Simulation summary

formula; symmetry; system; functional; remark; result
Ti4MoNi; P4/mmm; (110) surface, 8.7 Å film; PBEsol; -; average DOS within approximately ±0.2 eV of the Fermi level 1.354 states/eV per atom
MnFe2Ni2; P4/mmm; (110) surface, 3.5 Å film; r²SCAN; -; "average nearest-neighbor distance ⟨dNN⟩ 2.429 Å; slab thickness d between the centres of the outermost atoms 2.168 Å; smallest interatomic separation 2.382 Å"
rhombohedral ZnPS3; No. 148; 2D form, 2 layers; HSE06+D3; -; E_vac − E_CBM 3.40 eV
La2Ni2Ga; Cmmm; (100) surface, 3.9 Å film; PBEsol; -; work function Φ 2.71 eV
cubic Sc6Si2C; No. 225; Zr incorporated on the Sc sublattice, 1 in 24; PBEsol; -; average DOS within approximately ±0.4 eV of the Fermi level 0.885 states/eV per atom
trigonal La2Au6Al; No. 164; (11-20) facet, 9.4 Å film; PBEsol; -; computed electronic band gap 0.00 eV
monoclinic Mg2Cd2TeS3; No. 8; -; PBEsol; -; ΔHf -0.86 eV atom⁻¹
tetragonal Sc4CSb2; No. 139; neutral missing Sc atom (10-fold site), 35-atom cell; r²SCAN; -; maximum host-atom displacement 0.217 Å
hexagonal Hf4GaAsN2; No. 187; -; PBEsol; -; B0 177 GPa
Sc2Ti6AsP3; Amm2; -; PET-OMAD-S (machine-learned potential); -; "Voigt–Reuss–Hill shear modulus 69.21 GPa; E_Hill 176.2 GPa; highest Γ-point phonon frequency of the simulation cell 386.6 cm-1; energy of mixing ΔE_mix (reference states: ScTi3As2 and ScTi3P2, both in space group I4mm) 2.422 meV atom⁻¹; Hill-averaged Poisson ratio 0.273; polycrystalline longitudinal elastic wave velocity vl 6.742 km s⁻¹"
monoclinic ScInS3; No. 9; Cl incorporated on the S sublattice (next to 2 In and 1 Sc), 1 in 18; DD-r²SCANH; -; computed HOMO-LUMO gap 0.000 eV
Mg4IrRhGe2; P-6m2; (11-20) surface, 8.5 Å film; r²SCAN; doubtful; average DOS within approximately ±0.2 eV of the Fermi level 0.371 states/eV per atom
tetragonal V5MoFe4; No. 123; -; MACE-MPA-0 (machine-learned potential); without LO-TO splitting; highest-frequency Γ mode without LO–TO splitting 318 cm-1
orthorhombic ordered SrSe0.75Te0.25; No. 47; -; r²SCAN; -; "directionally averaged hole effective mass (harmonic mean) 0.460 m0; Voigt–Reuss–Hill shear modulus 27.58 GPa; E_Hill 67.80 GPa; Hill-averaged Poisson ratio 0.229; polycrystalline longitudinal elastic wave velocity vl 4.158 km s⁻¹; S-wave velocity of the polycrystalline material 2.465 km s⁻¹"
monoclinic AlSCl; No. 11; neutral Cl self-interstitial, 48-atom cell, from the pure elements; rVV10; doubtful: the cell isn't fully relaxed; formation energy E_f 1.33 eV
HgAl2SeTe3; P1; neutral Al vacancy (site 1 of 2), 35-atom cell; r²SCAN; -; "net spin magnetization integrated over the cell 1 Bohr magnetons; largest local magnetic moment (spin contribution) 0.330 Bohr magnetons"
tetragonal HfFeIr2Co2Ga2; No. 115; -; PBEsol; -; "average DOS within approximately ±0.4 eV of the Fermi level 0.540 states/eV per atom; spin polarization near EF -39.04 %; largest local magnetic moment (spin contribution) 2.683 Bohr magnetons"
tetragonal NbW3Si8; No. 123; Zn incorporated on the Si sublattice (site 4 of 4), 1 in 32; r²SCAN+SOC; -; average DOS within approximately ±0.4 eV of the Fermi level 0.207 states/eV per atom
monoclinic Al2B4AsP3Sb2; No. 8; -; PET-OMAD-S (machine-learned potential); -; "Voigt–Reuss–Hill shear modulus 60.02 GPa; E_Hill 150.4 GPa; highest Γ-point phonon frequency of the simulation cell 707.8 cm-1; energy of mixing ΔE_mix (reference states: AlB2P2Sb and AlB2As2Sb, both in space group P3m1) -23.03 meV atom⁻¹; Hill-averaged Poisson ratio 0.253; Vickers hardness HV from an empirical formula 9.062 GPa"
tetragonal Zn5S2SeTe2; No. 119; (100) facet, 6.1 Å film; r²SCAN; -; E_vac − E_CBM 3.59 eV
monoclinic In5Ga2P5As2; No. 8; Sn incorporated on the Ga sublattice (next to 4 P), 1 in 6; r²SCAN; doubtful; energy of substitution 1.09 eV
La3Bi7; -; thin (010)-oriented layer, about 13 Å thick, with Sn for the outermost Bi; PBEsol; -; work function Φ 3.37 eV
trigonal Ru7Rh2Pt5; No. 156; -; PBEsol; -; average DOS within approximately ±0.4 eV of the Fermi level 1.177 states/eV per atom
tetragonal Ti2GeO6; No. 136; (001) facet, 17.6 Å film; TASK; -; ionization potential (IP) 6.09 eV